{"formula": "alpha-quartz silicon dioxide", "case": "S_O-F_i, charge -1, atom: S with 2 Si at 2.03 to 2.30 Å, part of the defect", "xc": "r²SCAN", "ground-state partial charge on sulfur from Bader analysis [e]": -1.36}